DFT results

Ti2CuGa5 (space group P4/mmm) was studied in DFT (r2SCAN), where its incompressibility equals 121 GPa. Within r²SCAN+rVV10, CdSe2O5 (space group P2_1/c) is found to have an incompressibility of 20 GPa. Within DFT (r2SCAN), CuSc7Zr8N16 (space group I4/mmm) is found to have an incompressibility of 238 GPa. titanium orthosilicate (TiSiO4) (space group Cmcm) was studied in DFT (r2SCAN), where its incompressibility equals 126 GPa. Zr10Ni4Pt6In6Sb3Te (space group P1) was studied in DFT (r2SCAN), where its incompressibility equals 133 GPa. KS6 (space group P1) was studied in r²SCAN+rVV10, where its incompressibility equals 11 GPa. MgIn3 (space group Pm-3m) was studied in r²SCAN+rVV10, where its incompressibility equals 48 GPa. Ti4InC3 (space group P6_3/mmc) was studied in DFT (r2SCAN), where its incompressibility equals 176 GPa. K2MoO(O2)F4 (space group Cmc2_1) was studied in r²SCAN+rVV10, where its incompressibility equals 24 GPa. Na2Dy2Cu4Sc2S9 (space group C2/m) was studied in DFT (r2SCAN), where its incompressibility equals 62 GPa. Within DFT (r2SCAN), Nb3Ni11TlSb2 (space group P4/mmm) is found to have an incompressibility of 85 GPa. Within r²SCAN+U, NiTi11O24 (space group Immm) is found to have an incompressibility of 233 GPa. CsTa2O5F (space group Pna2_1) was studied in DFT (r2SCAN), where its incompressibility equals 100 GPa. AlSi4C4N (space group Pmc2_1) was studied in DFT (r2SCAN), where its incompressibility equals 224 GPa. dichromium phosphide (Cr2P) (space group P2_1/m) (without spin polarization) was studied in DFT (r2SCAN), where its incompressibility equals 227 GPa. Within DFT (r2SCAN), TiCuGe (space group I4/mmm) is found to have an incompressibility of 146 GPa. Within DFT (r2SCAN), Cs5Nb12O32 (space group P2/m) is found to have an incompressibility of 55 GPa. Ta2Ge3 (space group I4/mmm) was studied in DFT (r2SCAN), where its incompressibility equals 159 GPa. Within DFT (r2SCAN), BaSc8SnSb4Te5 (space group P2/m) is found to have an incompressibility of 48 GPa. LaNi4Si (space group Cmmm) was studied in DFT (PBEsol), where its incompressibility equals 154 GPa. Within DFT (r2SCAN), ScCu4Zn (space group F-43m) is found to have an incompressibility of 131 GPa. Within DFT (r2SCAN), Ru6PdPt6Au8 (space group C2/m) is found to have an incompressibility of 217 GPa. Within r²SCAN+rVV10, KLiO (space group Cmce) is found to have an incompressibility of 42 GPa. In experiments on BaO2 (I4/mmm), the bulk modulus is 105 GPa. CaC2-type barium peroxide was studied in DFT (r2SCAN), where its incompressibility equals 77 GPa.